First-principles data

With RPBE//rev-vdW-DF2, we obtain for the reaction cyclo[CCH2CH2CCHCH2CHCH]* → cyclo[CCCH2CH2CCHCH2CH]* + H* on Ir(100) an activation barrier from the adsorbed reactant of 0.17 eV. With HSE06, we obtain for interstitial O near the interface of amorphous Al2O3 on amorphous In3GaZn2O8 (3.6 Å into the amorphous Al2O3 from interface 1, bonded to 1 Al + 1 In + 1 O at charge +1, bonded to 3 Al at charge -2, Fermi level at the VBM of amorphous In3GaZn2O8, against O2 molecules) (remark: one site in one model; not checked against measurements) a formation energy (charge 0) of 1.35 eV and a formation energy (charge -2) of 4.93 eV. With PBE0-D3(BJ)/SMD//B3LYP-D4, we obtain for the aqueous oxidation of the Si-H bond of Si-H on the dimer of a nine-atom cage cut from Si(100) and capped with H (a cluster model of silicon) by H2O2 with HCl (3 extra explicit H2O, preassociated etchant at 1 mol/L, concerted oxidation) (remark: this method missed its lab check) a Gibbs energy barrier at 25 °C (largest rise from the reactants or any minimum reached first) of 111.6 kJ/mol and a log10 of the Eyring rate per bond in s⁻¹ (25 °C, 1 mol/L of preassociated etchant) of -6.8. With HSE06 at r2SCAN's lattice, we obtain for interstitial H next to interstitial H in zinc-blende GaSb (F-43m) (charge 0, C1 but nearly Cs symmetry, local vibrational mode: the 3rd highest of 4, mainly a rattling of the whole H2 molecule) a harmonic wavenumber (64-site cell, one k-point) of 624 cm-1. Calculations on an In atom (bonded to 5 O at 2.02 to 2.22 Å) in amorphous In-Zn oxide (In:Zn = 2:1) (defect-free, quenched sample 4) with HSE06 on r2SCAN geometries (remark: such values missed their lab check, which had only other elements; a learned potential made the glass) yield a quadrupole coupling C_Q of ¹¹⁵In of -225 MHz. Calculations on a V(O)-Sc(Hf) pair in hafnium zirconium oxide HfZrO4 (Pc, monoclinic) (polar orthorhombic phase, Hf and Zr in alternate (001) planes, charge +2, spin 1/2, on the O site with 2 Hf and 1 Zr at a mean 2.11 Å, about C1 symmetry, nucleus: O with 2 Hf at 2.14 to 2.21 Å and 2 Zr at 2.20 to 2.22 Å, 2.72 Å from the atom with the most spin) with r2SCAN on HSE06 geometries (remark: in a test radical the isotropic part was over 25% off the all-electron value) yield an isotropic ¹⁷O hyperfine coupling a of -1.84 MHz and an axial ¹⁷O hyperfine coupling b (A∥ = a + 2b) of -3.69 MHz. With ωB97X-D3(BJ), we obtain for Ru(CH2CHCHCH2)(CO)2 + CH3CH2I → Ru(CH2CHCHCH2)(C2H5)I(CO)2 (gas phase, oxidative addition) a Hirshfeld charge on the Ru in the first reactant of 0.31 e, a C-I distance (reacting bond in the second reactant) of 2.13 Å, a C-I Mayer bond order (reacting bond in the second reactant) of 1.03 and a Hirshfeld charge on the C at the reaction site in the second reactant of -0.08 e. Calculations on the reaction Si-O + CH3OH → Si-OCH3 + H-O of one molecule with one Si-O bond in HfSiO4 with an amorphous structure (one site chosen for a low-lying TS, d(Si–O) = 1.6 Å, ∠Si–O–Si = 130°, 4 O on the attacked Si, 2 Si on the leaving O) with r2SCAN+rVV10 (remark: a learned potential made the glass) yield a computed gap of the cell at Γ (before the molecule comes) of 4.79 eV. Calculations on the ligand-exchange pathway from Ga(CH3)3 + BBr3 to Ga(CH3)2Br + BBr2CH3 in the gas phase with r2SCAN-D4//ωB97X-D3(BJ) (remark: not checked against measurements) yield a reaction enthalpy at 298 K of -113.2 kJ/mol. With r2SCAN+rVV10, we obtain for the reaction AlCl3(g) → AlCl2* + Cl* (dissociative adsorption; AlCl2 goes to the N atom and Cl to the Al atom) at two top atoms that face each other across a trough (bare Al and bare N) on pristine AlN(10-10) (simulation box cross-sectional area: 1.23 nm2) (remark: this method missed its lab check on barriers) an activation barrier (from the adsorbed state) of 0.20 eV, a transition-state energy (relative to the separated reactants) of -4.11 eV and a reverse barrier of 0.02 eV. With DD-PBE0 on HSE06 geometries, we obtain for a Ni(i)-In(Si) pair in diamond cubic Si (charge 0, spin 1/2, about Cs symmetry, nucleus: Si with 4 Si at 2.33 to 2.36 Å, 4.47 Å from the atom with the most spin, mean of 2 alike) a net spin on the atom (in its Voronoi cell) of 0.022 electrons. With r2SCAN molecular dynamics, we obtain for the recoil ejection of Cu from the surface of Cl/Cu(100) at a coverage of 1.0 atoms/nm² (0 K, 1.01 nm² cell, one trajectory: Cu kicked outward along the normal with 5.337 eV, 8 Cu-Cu and 1 Cu-Cl bonds to the surface, 1.67 Å below the topmost atom) a rise of the Cu (at 143.52 fs) of 3.54 Å and a rise of the Cu (at 188.17 fs) of 4.01 Å.